DFT results

Ca2MgPd2 (Immm), +0.8% biaxial strain in the (001) plane / r²SCAN / first-shell Ca bond distance (max.): 3.791 Å / ε⊥ (normal to the (001) plane): -0.717 %
Ca2SnO4 (Pbam), -3% biaxial strain in the (001) plane / HSE06 / first-shell Ca bond distance (max.): 2.691 Å / ε⊥ (normal to the (001) plane): 1.913 %